crystal	symmetry	case	method	remark	surface energy [J/m2]
IrAgCs2Cl6(110) surface	No. 225	7.1 Å thick film	optB88-vdW	doubtful: it includes the strain energy of another functional's geometry	0.40